Computed values

| Compound | Symmetry | System | Theory | Surface energy γ [J/m²] |
|---|---|---|---|---|
| (100) Ag2SnY2 surface | P4/mbm | film 7.6 angstroms in thickness | r2SCAN | 1.07 |